{"compound": "tetragonal Ag4SiO4", "space_group": "P42/n, no. 86", "method": "r2SCAN", "phonon contribution to the Helmholtz free energy (T = 50 K) [meV per atom]": 57, "phonon contribution to the Helmholtz free energy (T = 100 K) [meV per atom]": 53, "phonon contribution to the Helmholtz free energy (T = 200 K) [meV per atom]": 34, "phonon contribution to the Helmholtz free energy (T = 298 K) [meV per atom]": 8, "phonon contribution to the Helmholtz free energy (T = 600 K) [meV per atom]": -111, "phonon contribution to the Helmholtz free energy (T = 1000 K) [meV per atom]": -324}
{"compound": "monoclinic BiO2", "space_group": "C2/c, no. 15", "method": "r2SCAN", "phonon contribution to the Helmholtz free energy (T = 50 K) [meV per atom]": 55, "phonon contribution to the Helmholtz free energy (T = 100 K) [meV per atom]": 53, "phonon contribution to the Helmholtz free energy (T = 200 K) [meV per atom]": 39, "phonon contribution to the Helmholtz free energy (T = 298 K) [meV per atom]": 18, "phonon contribution to the Helmholtz free energy (T = 600 K) [meV per atom]": -86, "phonon contribution to the Helmholtz free energy (T = 1000 K) [meV per atom]": -280}
{"compound": "monoclinic Sc3S4", "space_group": "C2/m, no. 12", "method": "r2SCAN", "phonon contribution to the Helmholtz free energy (T = 50 K) [meV per atom]": 43, "phonon contribution to the Helmholtz free energy (T = 100 K) [meV per atom]": 41, "phonon contribution to the Helmholtz free energy (T = 200 K) [meV per atom]": 29, "phonon contribution to the Helmholtz free energy (T = 298 K) [meV per atom]": 8, "phonon contribution to the Helmholtz free energy (T = 600 K) [meV per atom]": -99, "phonon contribution to the Helmholtz free energy (T = 1000 K) [meV per atom]": -300}
{"compound": "layered perovskite K2ZnF4", "method": "r2SCAN", "phonon contribution to the Helmholtz free energy (T = 50 K) [meV per atom]": 37, "phonon contribution to the Helmholtz free energy (T = 100 K) [meV per atom]": 34, "phonon contribution to the Helmholtz free energy (T = 200 K) [meV per atom]": 18, "phonon contribution to the Helmholtz free energy (T = 298 K) [meV per atom]": -9, "phonon contribution to the Helmholtz free energy (T = 600 K) [meV per atom]": -132, "phonon contribution to the Helmholtz free energy (T = 1000 K) [meV per atom]": -354}
{"compound": "rhombohedral PbZnF6", "space_group": "R-3, no. 148", "method": "r2SCAN", "phonon contribution to the Helmholtz free energy (T = 50 K) [meV per atom]": 46, "phonon contribution to the Helmholtz free energy (T = 100 K) [meV per atom]": 43, "phonon contribution to the Helmholtz free energy (T = 200 K) [meV per atom]": 28, "phonon contribution to the Helmholtz free energy (T = 298 K) [meV per atom]": 4, "phonon contribution to the Helmholtz free energy (T = 600 K) [meV per atom]": -110, "phonon contribution to the Helmholtz free energy (T = 1000 K) [meV per atom]": -319}
{"compound": "cubic Fe9Co7", "space_group": "Pm-3m, no. 221", "method": "r2SCAN", "phonon contribution to the Helmholtz free energy (T = 50 K) [meV per atom]": 44, "phonon contribution to the Helmholtz free energy (T = 100 K) [meV per atom]": 42, "phonon contribution to the Helmholtz free energy (T = 200 K) [meV per atom]": 32, "phonon contribution to the Helmholtz free energy (T = 298 K) [meV per atom]": 12, "phonon contribution to the Helmholtz free energy (T = 600 K) [meV per atom]": -92, "phonon contribution to the Helmholtz free energy (T = 1000 K) [meV per atom]": -287}
{"compound": "tetragonal PdGaCrO6", "space_group": "P42nm, no. 102", "method": "r2SCAN", "phonon contribution to the Helmholtz free energy (T = 50 K) [meV per atom]": 76, "phonon contribution to the Helmholtz free energy (T = 100 K) [meV per atom]": 75, "phonon contribution to the Helmholtz free energy (T = 200 K) [meV per atom]": 70, "phonon contribution to the Helmholtz free energy (T = 298 K) [meV per atom]": 57, "phonon contribution to the Helmholtz free energy (T = 600 K) [meV per atom]": -15, "phonon contribution to the Helmholtz free energy (T = 1000 K) [meV per atom]": -165}
{"compound": "monoclinic YCoF5", "space_group": "C2/c, no. 15", "method": "r2SCAN+U", "phonon contribution to the Helmholtz free energy (T = 50 K) [meV per atom]": 47, "phonon contribution to the Helmholtz free energy (T = 100 K) [meV per atom]": 45, "phonon contribution to the Helmholtz free energy (T = 200 K) [meV per atom]": 31, "phonon contribution to the Helmholtz free energy (T = 298 K) [meV per atom]": 8, "phonon contribution to the Helmholtz free energy (T = 600 K) [meV per atom]": -101, "phonon contribution to the Helmholtz free energy (T = 1000 K) [meV per atom]": -304}
{"compound": "orthorhombic VCoB3", "space_group": "Cmcm, no. 63", "method": "r2SCAN", "phonon contribution to the Helmholtz free energy (T = 50 K) [meV per atom]": 93, "phonon contribution to the Helmholtz free energy (T = 100 K) [meV per atom]": 93, "phonon contribution to the Helmholtz free energy (T = 200 K) [meV per atom]": 89, "phonon contribution to the Helmholtz free energy (T = 298 K) [meV per atom]": 80, "phonon contribution to the Helmholtz free energy (T = 600 K) [meV per atom]": 21, "phonon contribution to the Helmholtz free energy (T = 1000 K) [meV per atom]": -109}
{"compound": "trigonal SnP2O6F2", "space_group": "P-3, no. 147", "method": "r2SCAN+rVV10", "phonon contribution to the Helmholtz free energy (T = 50 K) [meV per atom]": 93, "phonon contribution to the Helmholtz free energy (T = 100 K) [meV per atom]": 91, "phonon contribution to the Helmholtz free energy (T = 200 K) [meV per atom]": 83, "phonon contribution to the Helmholtz free energy (T = 298 K) [meV per atom]": 69, "phonon contribution to the Helmholtz free energy (T = 600 K) [meV per atom]": -7, "phonon contribution to the Helmholtz free energy (T = 1000 K) [meV per atom]": -158}
{"compound": "Y3NS3", "space_group": "Pnma", "method": "r2SCAN", "phonon contribution to the Helmholtz free energy (T = 50 K) [meV per atom]": 43, "phonon contribution to the Helmholtz free energy (T = 100 K) [meV per atom]": 40, "phonon contribution to the Helmholtz free energy (T = 200 K) [meV per atom]": 26, "phonon contribution to the Helmholtz free energy (T = 298 K) [meV per atom]": 3, "phonon contribution to the Helmholtz free energy (T = 600 K) [meV per atom]": -111, "phonon contribution to the Helmholtz free energy (T = 1000 K) [meV per atom]": -320}
{"compound": "rock-salt MnSe", "method": "r2SCAN", "phonon contribution to the Helmholtz free energy (T = 50 K) [meV per atom]": 23, "phonon contribution to the Helmholtz free energy (T = 100 K) [meV per atom]": 18, "phonon contribution to the Helmholtz free energy (T = 200 K) [meV per atom]": -6, "phonon contribution to the Helmholtz free energy (T = 298 K) [meV per atom]": -42, "phonon contribution to the Helmholtz free energy (T = 600 K) [meV per atom]": -194, "phonon contribution to the Helmholtz free energy (T = 1000 K) [meV per atom]": -456}